Relaxed structures from a DFT study of CO adsorbed on fluorinated α-Al2O3(1-102), with 8.2 terminal F and 8.2 bridging F per nm²

They can include metastable forms and reference structures, such as a clean host or a free molecule. Learned potentials proposed many of the starting structures, and made any amorphous part.

A slab (Al60CF40O71), relaxed in r2SCAN+rVV10 with the first 60 atoms held:
172
Lattice="10.7983 0 0 0.6738 11.2722 0 0 0 29" pbc="T T F"
F 8.85 0.266 5
F 0.411 1.904 5.001
F 4.666 2.52 5.001
F 7.024 4.159 5.001
F 0.482 4.775 5.001
F 2.84 6.413 5.001
F 7.095 7.029 5
F 9.453 8.667 5.001
F 2.911 9.284 5.001
F 5.269 10.922 5.001
F 1.98 0.335 6.452
F 6.678 0.714 6.452
F 8.594 2.59 6.452
F 2.493 2.968 6.452
F 4.409 4.844 6.452
F 9.107 5.222 6.452
F 11.023 7.099 6.452
F 4.922 7.477 6.452
F 6.838 9.353 6.452
F 0.738 9.731 6.452
Al 8.525 0.551 6.565
Al 0.829 1.789 6.566
Al 4.34 2.805 6.566
Al 7.442 4.043 6.566
Al 10.954 5.06 6.566
Al 3.258 6.297 6.566
Al 6.769 7.314 6.565
Al 9.871 8.552 6.565
Al 2.585 9.569 6.565
Al 5.686 10.806 6.566
O 10.213 0.896 7.395
O 4.372 1.134 7.395
O 6.029 3.15 7.395
O 10.986 3.389 7.395
O 1.844 5.405 7.395
O 6.801 5.643 7.395
O 8.458 7.659 7.395
O 2.617 7.898 7.395
O 4.273 9.914 7.395
O 9.231 10.152 7.395
Al 2.865 0.33 8.176
Al 6.187 1.45 8.176
Al 9.479 2.585 8.176
Al 2.002 3.704 8.176
Al 5.295 4.839 8.176
Al 8.616 5.959 8.176
Al 1.11 7.094 8.176
Al 4.431 8.213 8.176
Al 7.724 9.348 8.176
Al 11.045 10.468 8.176
O 8.004 1.367 8.489
O 1.796 1.802 8.488
O 3.819 3.622 8.489
O 8.411 4.057 8.489
O 10.433 5.876 8.489
O 4.226 6.311 8.489
O 6.248 8.13 8.489
O 10.84 8.565 8.489
O 2.063 10.385 8.489
O 6.655 10.82 8.489
O 10.092 2.157 9.85
O 5.492 1.727 9.851
O 1.308 3.981 9.85
O 5.908 4.412 9.851
O 7.921 6.236 9.851
O 1.724 6.666 9.85
O 3.737 8.49 9.851
O 8.336 8.921 9.851
O 10.35 10.744 9.85
O 4.152 11.175 9.851
Al 8.59 0.929 10.191
Al 1.108 2.051 10.191
Al 4.406 3.184 10.192
Al 7.723 4.306 10.191
Al 11.019 5.438 10.191
Al 3.538 6.56 10.192
Al 6.834 7.693 10.192
Al 10.151 8.814 10.191
Al 2.65 9.947 10.192
Al 5.967 11.07 10.192
O 7.099 0.094 10.914
O 1.231 0.346 10.912
O 2.915 2.347 10.91
O 7.843 2.6 10.91
O 9.528 4.603 10.911
O 3.661 4.855 10.913
O 5.344 6.856 10.912
O 10.273 7.11 10.912
O 1.159 9.111 10.911
O 6.089 9.365 10.912
Al 3.037 0.643 11.634
Al 6.354 1.766 11.636
Al 9.65 2.897 11.631
Al 2.168 4.019 11.631
Al 5.468 5.152 11.634
Al 8.782 6.274 11.633
Al 1.281 7.406 11.632
Al 4.598 8.529 11.632
Al 7.895 9.661 11.634
Al 11.211 10.783 11.632
O 4.852 0.537 11.977
O 9.45 0.967 11.973
O 0.666 2.791 11.974
O 5.268 3.223 11.978
O 7.281 5.046 11.978
O 1.081 5.476 11.974
O 3.096 7.3 11.975
O 7.695 7.731 11.977
O 9.709 9.554 11.976
O 3.511 9.986 11.976
O 2.347 0.894 13.335
O 6.943 1.331 13.341
O 8.959 3.144 13.326
O 2.755 3.582 13.328
O 4.781 5.403 13.338
O 9.371 5.838 13.334
O 0.593 7.656 13.333
O 5.186 8.091 13.331
O 7.208 9.912 13.336
O 1 10.346 13.332
Al 8.761 1.251 13.649
Al 1.278 2.367 13.65
Al 4.566 3.497 13.65
Al 0.388 5.752 13.649
Al 3.709 6.873 13.649
Al 10.325 9.127 13.649
Al 2.814 10.264 13.65
Al 5.465 0.109 13.652
Al 7.902 4.613 13.651
Al 6.999 8.008 13.651
O 10.568 1.56 14.43
O 4.731 1.798 14.43
O 6.391 3.818 14.442
O 0.546 4.054 14.433
O 2.201 6.07 14.432
O 7.163 6.305 14.439
O 8.816 8.324 14.435
O 2.974 8.565 14.432
O 4.63 10.579 14.434
O 9.588 10.82 14.433
Al 3.319 0.909 15.26
Al 6.421 2.147 15.26
Al 9.942 3.155 15.291
Al 2.229 4.4 15.267
Al 5.742 5.418 15.252
Al 8.851 6.655 15.261
Al 1.563 7.67 15.259
Al 4.66 8.909 15.263
Al 8.177 9.926 15.258
Al 11.275 11.164 15.261
F 6.353 0.105 15.374
F 8.273 1.996 15.387
F 2.171 2.365 15.37
F 4.076 4.232 15.366
F 8.804 4.607 15.37
F 10.695 6.494 15.374
F 4.59 6.875 15.366
F 6.507 8.743 15.371
F 11.207 9.123 15.37
F 2.32 11.002 15.372
F 10.263 0.163 16.826
F 3.716 0.784 16.829
F 6.047 2.401 16.821
F 10.499 2.992 16.808
F 1.927 4.707 16.832
F 6.1 5.323 16.835
F 8.522 6.913 16.831
F 1.972 7.564 16.827
F 4.34 9.188 16.83
F 8.582 9.799 16.826
C 8.09 3.879 18.257
O 7.786 3.987 19.334

A slab (Al60CF40O71), relaxed in r2SCAN+rVV10 with the first 60 atoms held:
172
Lattice="10.7983 0 0 0.6738 11.2722 0 0 0 29" pbc="T T F"
F 8.85 0.266 5
F 0.411 1.904 5.001
F 4.666 2.52 5.001
F 7.024 4.159 5.001
F 0.482 4.775 5.001
F 2.84 6.413 5.001
F 7.095 7.029 5
F 9.453 8.667 5.001
F 2.911 9.284 5.001
F 5.269 10.922 5.001
F 1.98 0.335 6.452
F 6.678 0.714 6.452
F 8.594 2.59 6.452
F 2.493 2.968 6.452
F 4.409 4.844 6.452
F 9.107 5.222 6.452
F 11.023 7.099 6.452
F 4.922 7.477 6.452
F 6.838 9.353 6.452
F 0.738 9.731 6.452
Al 8.525 0.551 6.565
Al 0.829 1.789 6.566
Al 4.34 2.805 6.566
Al 7.442 4.043 6.566
Al 10.954 5.06 6.566
Al 3.258 6.297 6.566
Al 6.769 7.314 6.565
Al 9.871 8.552 6.565
Al 2.585 9.569 6.565
Al 5.686 10.806 6.566
O 10.213 0.896 7.395
O 4.372 1.134 7.395
O 6.029 3.15 7.395
O 10.986 3.389 7.395
O 1.844 5.405 7.395
O 6.801 5.643 7.395
O 8.458 7.659 7.395
O 2.617 7.898 7.395
O 4.273 9.914 7.395
O 9.231 10.152 7.395
Al 2.865 0.33 8.176
Al 6.187 1.45 8.176
Al 9.479 2.585 8.176
Al 2.002 3.704 8.176
Al 5.295 4.839 8.176
Al 8.616 5.959 8.176
Al 1.11 7.094 8.176
Al 4.431 8.213 8.176
Al 7.724 9.348 8.176
Al 11.045 10.468 8.176
O 8.004 1.367 8.489
O 1.796 1.802 8.488
O 3.819 3.622 8.489
O 8.411 4.057 8.489
O 10.433 5.876 8.489
O 4.226 6.311 8.489
O 6.248 8.13 8.489
O 10.84 8.565 8.489
O 2.063 10.385 8.489
O 6.655 10.82 8.489
O 5.486 1.726 9.848
O 7.917 6.237 9.849
O 8.342 8.921 9.847
O 10.096 2.147 9.85
O 1.311 3.983 9.854
O 5.907 4.415 9.852
O 1.722 6.661 9.858
O 3.734 8.491 9.851
O 10.354 10.745 9.858
O 4.149 11.176 9.85
Al 8.59 0.928 10.192
Al 1.107 2.049 10.189
Al 4.412 3.188 10.192
Al 7.723 4.3 10.193
Al 11.011 5.436 10.191
Al 3.538 6.56 10.193
Al 6.837 7.696 10.192
Al 10.157 8.812 10.195
Al 2.641 9.947 10.193
Al 5.967 11.073 10.189
O 7.101 0.087 10.898
O 1.23 0.347 10.918
O 2.917 2.354 10.92
O 7.837 2.584 10.867
O 9.527 4.593 10.887
O 3.666 4.859 10.922
O 5.343 6.861 10.919
O 10.276 7.107 10.918
O 1.158 9.11 10.927
O 6.088 9.368 10.905
Al 3.042 0.642 11.624
Al 6.369 1.764 11.625
Al 9.631 2.886 11.624
Al 2.175 4.025 11.626
Al 5.487 5.157 11.642
Al 8.765 6.264 11.626
Al 1.274 7.397 11.648
Al 4.601 8.537 11.622
Al 7.901 9.665 11.622
Al 11.197 10.796 11.648
O 4.847 0.537 11.972
O 9.471 0.976 12.027
O 0.669 2.795 11.97
O 5.278 3.224 11.973
O 7.285 5.041 11.992
O 1.081 5.468 12.002
O 3.094 7.302 11.978
O 7.697 7.741 11.966
O 9.711 9.554 11.979
O 3.508 9.986 11.972
O 8.915 3.124 13.242
O 2.347 0.896 13.331
O 6.929 1.314 13.3
O 2.792 3.596 13.348
O 9.37 5.835 13.281
O 5.183 8.117 13.332
O 7.22 9.911 13.323
O 4.781 5.405 13.359
O 0.597 7.663 13.365
O 0.997 10.358 13.357
Al 5.509 0.123 13.635
Al 1.234 2.345 13.615
Al 4.632 3.489 13.646
Al 3.729 6.898 13.639
Al 7.013 8.037 13.64
Al 2.816 10.259 13.637
Al 8.739 1.374 13.747
Al 7.987 4.572 13.696
Al 11.116 5.713 13.663
Al 10.295 9.127 13.652
O 2.221 6.087 14.428
O 7.123 6.394 14.426
O 2.972 8.57 14.425
O 4.646 10.582 14.417
O 4.737 1.81 14.459
O 6.372 3.827 14.467
O 0.605 4.01 14.463
O 8.819 8.337 14.461
O 9.607 10.842 14.451
O 10.686 1.608 14.674
Al 2.32 4.427 15.064
Al 3.347 0.868 15.217
Al 5.782 5.464 15.223
Al 1.537 7.678 15.199
Al 4.674 8.911 15.241
Al 11.282 11.12 15.235
F 2.201 2.328 15.35
Al 8.781 6.632 15.336
Al 8.186 9.945 15.275
F 6.31 0.08 15.372
F 8.133 1.882 15.397
Al 6.402 2.182 15.353
F 4.042 4.265 15.444
F 8.677 4.819 15.358
F 10.675 6.465 15.363
F 4.589 6.902 15.37
F 6.507 8.787 15.387
F 11.216 9.13 15.403
F 2.345 10.963 15.37
Al 0.179 2.992 16.068
F 1.552 4.223 16.637
F 3.575 0.817 16.837
F 6.107 5.351 16.817
F 1.939 7.406 16.764
F 4.298 9.21 16.8
F 8.604 9.905 16.849
F 10.366 0.117 16.851
F 5.935 2.421 16.894
F 8.533 7.091 16.881
F 9.704 3.346 17.02
C 0.927 1.863 17.74
O 1.204 1.479 18.751

A slab (Al60CF40O71), relaxed in r2SCAN+rVV10 with the first 60 atoms held:
172
Lattice="10.7983 0 0 0.6738 11.2722 0 0 0 29" pbc="T T F"
F 8.85 0.266 5
F 0.411 1.904 5.001
F 4.666 2.52 5.001
F 7.024 4.159 5.001
F 0.482 4.775 5.001
F 2.84 6.413 5.001
F 7.095 7.029 5
F 9.453 8.667 5.001
F 2.911 9.284 5.001
F 5.269 10.922 5.001
F 1.98 0.335 6.452
F 6.678 0.714 6.452
F 8.594 2.59 6.452
F 2.493 2.968 6.452
F 4.409 4.844 6.452
F 9.107 5.222 6.452
F 11.023 7.099 6.452
F 4.922 7.477 6.452
F 6.838 9.353 6.452
F 0.738 9.731 6.452
Al 8.525 0.551 6.565
Al 0.829 1.789 6.566
Al 4.34 2.805 6.566
Al 7.442 4.043 6.566
Al 10.954 5.06 6.566
Al 3.258 6.297 6.566
Al 6.769 7.314 6.565
Al 9.871 8.552 6.565
Al 2.585 9.569 6.565
Al 5.686 10.806 6.566
O 10.213 0.896 7.395
O 4.372 1.134 7.395
O 6.029 3.15 7.395
O 10.986 3.389 7.395
O 1.844 5.405 7.395
O 6.801 5.643 7.395
O 8.458 7.659 7.395
O 2.617 7.898 7.395
O 4.273 9.914 7.395
O 9.231 10.152 7.395
Al 2.865 0.33 8.176
Al 6.187 1.45 8.176
Al 9.479 2.585 8.176
Al 2.002 3.704 8.176
Al 5.295 4.839 8.176
Al 8.616 5.959 8.176
Al 1.11 7.094 8.176
Al 4.431 8.213 8.176
Al 7.724 9.348 8.176
Al 11.045 10.468 8.176
O 8.004 1.367 8.489
O 1.796 1.802 8.488
O 3.819 3.622 8.489
O 8.411 4.057 8.489
O 10.433 5.876 8.489
O 4.226 6.311 8.489
O 6.248 8.13 8.489
O 10.84 8.565 8.489
O 2.063 10.385 8.489
O 6.655 10.82 8.489
O 4.152 11.175 9.85
O 5.493 1.727 9.85
O 10.092 2.157 9.851
O 1.307 3.981 9.851
O 5.908 4.412 9.85
O 7.922 6.236 9.851
O 1.723 6.666 9.851
O 3.736 8.489 9.85
O 8.337 8.921 9.851
O 10.351 10.744 9.851
Al 8.591 0.929 10.191
Al 1.109 2.051 10.191
Al 4.405 3.184 10.191
Al 7.723 4.305 10.192
Al 11.019 5.438 10.191
Al 3.537 6.56 10.191
Al 6.835 7.693 10.192
Al 10.152 8.815 10.192
Al 2.649 9.947 10.191
Al 5.967 11.069 10.191
O 7.1 0.093 10.91
O 1.23 0.346 10.909
O 2.914 2.348 10.91
O 7.846 2.601 10.913
O 9.528 4.602 10.912
O 3.659 4.855 10.912
O 5.343 6.856 10.911
O 10.274 7.11 10.913
O 1.159 9.111 10.914
O 6.089 9.364 10.912
Al 3.037 0.643 11.63
Al 6.353 1.765 11.631
Al 9.652 2.897 11.634
Al 2.168 4.019 11.633
Al 5.466 5.152 11.632
Al 8.782 6.275 11.632
Al 1.281 7.406 11.634
Al 4.597 8.529 11.632
Al 7.896 9.661 11.634
Al 11.213 10.783 11.636
O 4.851 0.537 11.973
O 9.453 0.968 11.978
O 0.668 2.791 11.977
O 5.266 3.222 11.974
O 7.28 5.045 11.975
O 1.082 5.476 11.977
O 3.095 7.299 11.976
O 7.696 7.732 11.976
O 9.711 9.555 11.977
O 3.51 9.984 11.973
O 2.345 0.89 13.325
O 6.94 1.328 13.328
O 8.966 3.148 13.337
O 2.757 3.584 13.334
O 4.778 5.402 13.333
O 9.37 5.837 13.331
O 0.594 7.657 13.336
O 5.184 8.092 13.332
O 7.206 9.912 13.335
O 1.003 10.349 13.341
Al 5.463 0.112 13.649
Al 8.751 1.243 13.65
Al 4.572 3.497 13.649
Al 7.893 4.619 13.649
Al 3.711 6.872 13.649
Al 6.998 8.01 13.65
Al 2.821 10.269 13.649
Al 1.288 2.358 13.651
Al 0.386 5.753 13.651
Al 10.323 9.127 13.652
O 10.576 1.563 14.441
O 4.731 1.8 14.433
O 6.386 3.816 14.432
O 0.55 4.051 14.439
O 2.203 6.069 14.435
O 7.158 6.31 14.432
O 8.815 8.325 14.434
O 2.974 8.566 14.432
O 4.628 10.578 14.43
O 9.589 10.816 14.43
Al 3.329 0.9 15.292
Al 6.414 2.145 15.267
Al 9.927 3.163 15.252
Al 2.237 4.4 15.261
Al 5.748 5.415 15.259
Al 8.844 6.655 15.262
Al 1.563 7.671 15.257
Al 4.661 8.909 15.261
Al 8.177 9.927 15.26
Al 11.279 11.165 15.259
F 6.356 0.11 15.37
F 8.261 1.977 15.366
F 2.19 2.351 15.369
F 4.082 4.24 15.373
F 8.775 4.619 15.366
F 10.691 6.489 15.371
F 4.594 6.869 15.369
F 6.504 8.747 15.372
F 11.211 9.123 15.374
F 2.333 11.014 15.387
F 10.231 0.146 16.821
F 3.887 0.738 16.809
F 6.112 2.453 16.832
F 10.286 3.067 16.835
F 1.909 4.656 16.832
F 6.156 5.31 16.826
F 8.525 6.933 16.83
F 1.968 7.543 16.825
F 4.322 9.182 16.825
F 8.573 9.802 16.829
C 1.48 1.622 18.254
O 1.186 1.735 19.332

A slab (Al60CF40O71), relaxed in r2SCAN+rVV10 with the first 60 atoms held:
172
Lattice="10.7983 0 0 0.6738 11.2722 0 0 0 29" pbc="T T F"
F 8.85 0.266 5
F 0.411 1.904 5.001
F 4.666 2.52 5.001
F 7.024 4.159 5.001
F 0.482 4.775 5.001
F 2.84 6.413 5.001
F 7.095 7.029 5
F 9.453 8.667 5.001
F 2.911 9.284 5.001
F 5.269 10.922 5.001
F 1.98 0.335 6.452
F 6.678 0.714 6.452
F 8.594 2.59 6.452
F 2.493 2.968 6.452
F 4.409 4.844 6.452
F 9.107 5.222 6.452
F 11.023 7.099 6.452
F 4.922 7.477 6.452
F 6.838 9.353 6.452
F 0.738 9.731 6.452
Al 8.525 0.551 6.565
Al 0.829 1.789 6.566
Al 4.34 2.805 6.566
Al 7.442 4.043 6.566
Al 10.954 5.06 6.566
Al 3.258 6.297 6.566
Al 6.769 7.314 6.565
Al 9.871 8.552 6.565
Al 2.585 9.569 6.565
Al 5.686 10.806 6.566
O 10.213 0.896 7.395
O 4.372 1.134 7.395
O 6.029 3.15 7.395
O 10.986 3.389 7.395
O 1.844 5.405 7.395
O 6.801 5.643 7.395
O 8.458 7.659 7.395
O 2.617 7.898 7.395
O 4.273 9.914 7.395
O 9.231 10.152 7.395
Al 2.865 0.33 8.176
Al 6.187 1.45 8.176
Al 9.479 2.585 8.176
Al 2.002 3.704 8.176
Al 5.295 4.839 8.176
Al 8.616 5.959 8.176
Al 1.11 7.094 8.176
Al 4.431 8.213 8.176
Al 7.724 9.348 8.176
Al 11.045 10.468 8.176
O 8.004 1.367 8.489
O 1.796 1.802 8.488
O 3.819 3.622 8.489
O 8.411 4.057 8.489
O 10.433 5.876 8.489
O 4.226 6.311 8.489
O 6.248 8.13 8.489
O 10.84 8.565 8.489
O 2.063 10.385 8.489
O 6.655 10.82 8.489
O 7.921 6.236 9.85
O 5.492 1.727 9.85
O 10.092 2.157 9.851
O 1.308 3.981 9.851
O 5.908 4.412 9.85
O 1.724 6.666 9.851
O 3.737 8.489 9.851
O 8.337 8.921 9.85
O 10.351 10.745 9.851
O 4.152 11.175 9.851
Al 8.591 0.93 10.192
Al 1.108 2.051 10.192
Al 4.405 3.184 10.191
Al 7.723 4.306 10.191
Al 11.019 5.438 10.191
Al 3.538 6.56 10.192
Al 6.835 7.693 10.191
Al 10.152 8.814 10.191
Al 2.65 9.947 10.191
Al 5.967 11.069 10.191
O 7.099 0.093 10.911
O 1.231 0.346 10.912
O 2.914 2.348 10.912
O 7.845 2.601 10.914
O 9.528 4.601 10.909
O 3.659 4.855 10.912
O 5.343 6.857 10.912
O 10.274 7.11 10.911
O 1.159 9.111 10.912
O 6.089 9.364 10.911
Al 3.038 0.642 11.632
Al 6.353 1.765 11.632
Al 9.651 2.899 11.635
Al 2.168 4.021 11.634
Al 5.466 5.152 11.632
Al 8.782 6.274 11.631
Al 1.282 7.406 11.633
Al 4.598 8.528 11.634
Al 7.896 9.661 11.632
Al 11.211 10.783 11.633
O 4.852 0.537 11.975
O 9.451 0.969 11.976
O 0.667 2.793 11.978
O 5.266 3.222 11.975
O 7.28 5.045 11.973
O 1.082 5.477 11.978
O 3.096 7.3 11.977
O 7.696 7.731 11.974
O 9.71 9.555 11.975
O 3.511 9.985 11.976
O 2.35 0.892 13.332
O 6.942 1.329 13.333
O 8.965 3.151 13.34
O 2.755 3.585 13.337
O 4.777 5.402 13.332
O 9.369 5.832 13.326
O 0.594 7.657 13.334
O 5.186 8.092 13.337
O 7.208 9.911 13.331
O 1.001 10.345 13.334
Al 5.468 0.107 13.648
Al 4.573 3.5 13.648
Al 7.897 4.625 13.649
Al 10.322 9.126 13.65
Al 2.815 10.262 13.65
Al 8.756 1.245 13.651
Al 1.281 2.36 13.651
Al 0.379 5.757 13.651
Al 3.71 6.871 13.652
Al 7.005 8.008 13.651
O 10.571 1.56 14.431
O 4.732 1.8 14.432
O 6.392 3.816 14.431
O 0.546 4.058 14.443
O 2.199 6.071 14.44
O 7.161 6.305 14.43
O 8.816 8.325 14.434
O 2.975 8.561 14.436
O 4.632 10.579 14.432
O 9.59 10.817 14.434
Al 3.321 0.905 15.259
Al 6.419 2.146 15.258
Al 9.931 3.164 15.26
Al 2.238 4.397 15.254
Al 5.75 5.413 15.261
Al 8.837 6.659 15.292
Al 1.563 7.672 15.263
Al 4.666 8.909 15.257
Al 8.179 9.922 15.267
Al 11.276 11.164 15.261
F 6.351 0.104 15.369
F 8.265 1.984 15.372
F 2.167 2.354 15.368
F 4.089 4.235 15.365
F 8.787 4.628 15.386
F 10.676 6.506 15.37
F 4.598 6.864 15.373
F 6.511 8.753 15.372
F 11.211 9.123 15.373
F 2.326 10.999 15.37
F 10.29 0.158 16.832
F 3.732 0.787 16.826
F 6.096 2.422 16.826
F 10.349 2.994 16.822
F 1.964 4.644 16.837
F 6.163 5.286 16.826
F 8.398 7.033 16.81
F 1.958 7.538 16.833
F 4.333 9.181 16.823
F 8.597 9.837 16.833
C 10.47 5.516 18.262
O 10.736 5.333 19.339
